Computed values

TiNbC2 (space group R3m); r2SCAN+rVV10; computed band gap: 0.00 eV
SnSr₄Te₅ (space group I4/mmm), -1.5% uniaxial deformation along [001]; MACE-MPA-0 (machine-learned potential); energy relative to the unstrained cell: 2.279 meV/atom; uniaxial stress, positive in tension: -1.348 GPa
SnLi₂MgTe₄ (space group I4̄); DD-r2SCANH; computed band gap: 2.44 eV
AuYCa₂O₆ (space group Fm3̄m); optPBE-vdW; lowest optical phonon at the zone centre (negative if imaginary): -227.0 cm⁻¹
Al₆CuIrTi (space group P4mm); PET-OMat-S (machine-learned potential) (remark: without LO-TO splitting); highest zone-center phonon: 379 cm⁻¹
Zn₃SeTe₂ (space group P6₃mc); Stillinger-Weber (force field); elastic constant C44: 25.23 GPa; Poisson's ratio (Hill average): 0.321; longitudinal speed of sound in a polycrystal: 4.398 km/s; transverse speed of sound in a polycrystal: 2.260 km/s; elastic Debye temperature: 252.8 K
Mo₅W₂Zr (space group I4/mmm), constrained to the TaW₂Mo₅ lattice; DFT (LDA); density of states within about 0.2 eV of the Fermi level: 0.539 states/eV per atom
Sn₃Ge₈Si (space group P3m1), +6.75% shear deformation between [112̄0] and [0001]; DFT (r2SCAN); energy relative to the unstrained cell: 12.58 meV/atom; shear stress: 2.336 GPa